r2SCAN+D4 gives a Cu substitutional on Si (CuSi) in Mg2SiO4 (No. 227) (1 of 8 replaced) a net spin moment of the cell of 3 μB and a largest spin moment on one atom of 1.121 μB. HSE06 hybrid DFT gives a (1 1 0)-oriented PtIr3 surface (No. 123) (7.7 Å thick layer) a work function of 5.70 eV. r2SCAN+SOC gives a (10-10)-oriented IrSc6Sb2 surface (No. 189) (6.6 Å thick layer) a work function of 3.26 eV. r2SCAN+SOC predicts that a (0 0 1)-oriented NiMoSi surface (No. 62) (10.4 Å thick layer) has a work function of 4.47 eV.